formula  case  theory  remark  quadrupole coupling C_Q of ¹¹⁵In [MHz]
InGaZnO4 (amorphous, quench rate = 270 K/ps)  In atom (bonded to 5 O; to 6 O without the defect; 2.58 Å from the defect) at an O vacancy holding one H (charge -1; as H on metal; the missing O was bonded to 2 In and 1 Zn; nearest metals In at 1.9 Å, In at 2.0 Å, In at 2.6 Å, Ga at 3.2 Å and Ga at 3.3 Å)  LAK on r2SCAN geometries  such values missed their lab check, which had only other elements; a learned potential made the glass; metals trap two of the electrons, and in HSE06 such forms are almost never as stable as charge +1; includes a lasting rearrangement of the glass  156